{"compound": "Al(C2H5)2* + ScI3* → Al(C2H5)2I* + ScI2* step on the (111) surface of Al3Sc with mixed Al/Sc termination", "method": "rev-vdW-DF2", "remark": "a lower path, on which other bonds change too, may exist", "r(Sc···I) of the scissile bond in the transition structure [Å]": 4.79, "Al-I bond length in the transition state (forming bond) [Å]": 2.89, "transition-state imaginary-mode wavenumber with immobile slab atoms, sign dropped [1/cm]": 30, "q_ads(TS), net Bader charge [e]": -0.55, "ZPE(TS) − ZPE(reactant state) [eV]": -0.02}